Computed values

compound & system & method & remark & result \\
\hline
low-density amorphous structure of InGaZnO4 at 5.24 grams per cubic centimetre & Zn atom (bonded to 5 O; to 4 O without the defect; 3.97 Å from the defect) at an O vacancy holding one H (charge -1; as H on metal; the missing O was bonded to 1 In, 2 Ga and 1 Zn; nearest metals Zn at 1.6 Å, In at 2.0 Å, Ga at 2.3 Å, In at 3.2 Å and Ga at 3.4 Å) & HSE06 on r²SCAN geometries & such values missed their lab check; a learned potential made the glass; it may ionize in a larger cell; metals trap two of the electrons, and in HSE06 such forms are almost never as stable as charge +1 & ⁶⁷Zn quadrupolar coupling constant C_Q 15.2 MHz \\
amorphous phase of In-Ga-Zn-O with 1:1:4 cation stoichiometry & Zn atom (neighbours O at 1.95, 1.96 and 2.03 Å; H at 1.70 Å; nearest metal Zn at 2.68 Å; 1.7 Å from the defect) at interstitial H (charge -1; as H on metal; nearest metals Zn at 1.7 Å, In at 1.9 Å, Zn at 2.5 Å, In at 2.9 Å and Zn at 3.2 Å) & r²SCAN & such values missed their lab check; a learned potential made the glass; usually not the lowest form at this charge & ⁶⁷Zn quadrupolar coupling constant C_Q 36.1 MHz; asymmetry parameter of the nuclear quadrupole interaction 0.28 \\
amorphous phase of In-Ga-Zn-O with 1:3:6 cation stoichiometry & Zn atom (bonded to 4 O; 3.01 Å from the defect) at interstitial H (charge -1; as H on metal; nearest metals Zn at 1.6 Å, Zn at 1.7 Å, Ga at 2.3 Å, Zn at 2.9 Å and Zn at 3.0 Å) & r²SCAN & such values missed their lab check; a learned potential made the glass; usually not the lowest form at this charge & ⁶⁷Zn quadrupolar coupling constant C_Q 19.4 MHz; asymmetry parameter of the nuclear quadrupole interaction 0.64 \\
amorphous phase of In-Ga-Zn-O with 1:3:2 cation stoichiometry & Zn atom (bonded to 4 O; 3.93 Å from the defect) at an O vacancy holding one H (charge +1; as H on metal; the missing O was bonded to 3 Ga and 1 Zn; nearest metals Ga at 1.8 Å, Ga at 2.2 Å, Ga at 2.3 Å, Zn at 2.3 Å and Ga at 2.9 Å) & HSE06 on r²SCAN geometries & such values missed their lab check; a learned potential made the glass & ⁶⁷Zn quadrupolar coupling constant C_Q 24.5 MHz \\
a-In-Zn-O (cation ratio In:Zn = 2:1) & Zn atom (bonded to 4 O; 3.06 Å from the defect) at interstitial H (charge -1; as H on metal; nearest metals In at 1.8 Å, In at 2.1 Å, In at 2.7 Å, Zn at 3.1 Å and Zn at 3.4 Å) & r²SCAN & such values missed their lab check; a learned potential made the glass; usually not the lowest form at this charge & ⁶⁷Zn quadrupolar coupling constant C_Q 20.1 MHz; asymmetry parameter of the nuclear quadrupole interaction 0.78 \\
amorphous phase of In-Ga-Zn-O with 5:1:3 cation stoichiometry & Zn atom (bonded to 5 O at 1.95 to 2.19 Å), quenched sample no. 4, free of defects & r²SCAN & such values missed their lab check; a learned potential made the glass & ⁶⁷Zn quadrupolar coupling constant C_Q 21.4 MHz; asymmetry parameter of the nuclear quadrupole interaction 0.74 \\
a-Ga-Zn-O (cation ratio Ga:Zn = 1:5) & Zn atom (neighbours O at 1.89, 1.99 and 2.08 Å; H at 1.56 Å; nearest metal Zn at 2.80 Å; 1.56 Å from the defect) at an O vacancy holding one H (charge -1; as H on metal; the missing O was bonded to 4 Zn; nearest metals Zn at 1.7 Å, Zn at 2.1 Å, Zn at 2.2 Å, Zn at 2.7 Å and Ga at 3.1 Å) & LAK on r²SCAN geometries & such values missed their lab check; a learned potential made the glass; it may ionize in a larger cell; metals trap two of the electrons, and in HSE06 such forms are almost never as stable as charge +1 & ⁶⁷Zn quadrupolar coupling constant C_Q -25.8 MHz; asymmetry parameter of the nuclear quadrupole interaction 0.41 \\
amorphous phase of In-Ga-Zn-O with 5:1:6 cation stoichiometry & Zn atom (bonded to 4 O; 3.13 Å from the defect) at interstitial H (charge +1; as a hydroxyl; nearest metals Zn at 2.3 Å, Zn at 2.5 Å, In at 2.5 Å, In at 2.7 Å and In at 2.9 Å) & HSE06 on r²SCAN geometries & such values missed their lab check; a learned potential made the glass & ⁶⁷Zn quadrupolar coupling constant C_Q -18.0 MHz \\
amorphous In-Ga-Zn oxide (In:Ga:Zn = 2:1:3) & Zn atom (bonded to 5 O; 3.11 Å from the defect) at an O vacancy (charge 0; the missing O was bonded to 1 In and 2 Zn; nearest metals In at 1.2 Å, Zn at 2.3 Å, Zn at 2.4 Å, In at 3.0 Å and Zn at 3.1 Å) & HSE06 on r²SCAN geometries & such values missed their lab check; a learned potential made the glass; includes a lasting rearrangement of the glass & ⁶⁷Zn quadrupolar coupling constant C_Q -15.4 MHz \\
amorphous phase of In-Ga-Zn-O with 3:1:2 cation stoichiometry & Zn atom (bonded to 4 O at 1.94 to 2.06 Å), quenched sample no. 3, free of defects & r²SCAN & such values missed their lab check; a learned potential made the glass & ⁶⁷Zn quadrupolar coupling constant C_Q 32.9 MHz; asymmetry parameter of the nuclear quadrupole interaction 0.54 \\
amorphous In-Ga-Zn oxide (In:Ga:Zn = 2:1:1) & Zn atom (bonded to 4 O; 3.94 Å from the defect) at an O vacancy holding two H (charge 0; as two H on metals; the missing O was bonded to 4 In; nearest metals In at 1.9 Å, In at 2.4 Å, In at 2.6 Å, In at 3.5 Å and In at 3.6 Å) & LAK on r²SCAN geometries & such values missed their lab check; a learned potential made the glass; includes a lasting rearrangement of the glass & ⁶⁷Zn quadrupolar coupling constant C_Q 19.6 MHz \\
amorphous Ga-Zn oxide (Ga:Zn = 1:2) & Zn atom (bonded to 4 O at 1.92 to 2.06 Å), defect-free, quenched sample 2 & HSE06 on r²SCAN geometries & such values missed their lab check; a learned potential made the glass; the sign means little, as η is near 1 & ⁶⁷Zn quadrupolar coupling constant C_Q 22.5 MHz \\
amorphous In-Ga-Zn oxide (In:Ga:Zn = 4:2:3) & Zn atom (bonded to 4 O; 3.08 Å from the defect) at an O vacancy holding two H (charge 0; as two H on metals; the missing O was bonded to 3 In; nearest metals In at 2.0 Å, In at 2.2 Å, In at 2.3 Å, Ga at 3.0 Å and Zn at 3.1 Å) & r²SCAN & such values missed their lab check; a learned potential made the glass & ⁶⁷Zn quadrupolar coupling constant C_Q 24.2 MHz; asymmetry parameter of the nuclear quadrupole interaction 0.35 \\
a-In-Zn-O (cation ratio In:Zn = 1:1) & Zn atom (bonded to 4 O; 3.98 Å from the defect) at an O vacancy (charge +2; the missing O was bonded to 1 In and 3 Zn; nearest metals Zn at 2.0 Å, Zn at 2.2 Å, Zn at 2.5 Å, In at 2.6 Å and Zn at 3.4 Å) & r²SCAN & such values missed their lab check; a learned potential made the glass & ⁶⁷Zn quadrupolar coupling constant C_Q 42.2 MHz; asymmetry parameter of the nuclear quadrupole interaction 0.24 \\
a-In-Zn-O (cation ratio In:Zn = 1:3) & Zn atom (bonded to 4 O at 1.92 to 2.01 Å), quenched sample no. 1, free of defects & r²SCAN & such values missed their lab check; a learned potential made the glass; the sign means little, as η is near 1 & ⁶⁷Zn quadrupolar coupling constant C_Q -10.8 MHz; asymmetry parameter of the nuclear quadrupole interaction 0.98 \\
amorphous In-Ga-Zn oxide (In:Ga:Zn = 2:1:2) & Zn atom (bonded to 4 O; 3.99 Å from the defect) at interstitial H (charge +1; as a hydroxyl; nearest metals Ga at 2.3 Å, Zn at 2.5 Å, In at 2.5 Å, Ga at 2.6 Å and Zn at 2.9 Å) & HSE06 on r²SCAN geometries & such values missed their lab check; a learned potential made the glass & ⁶⁷Zn quadrupolar coupling constant C_Q 9.8 MHz \\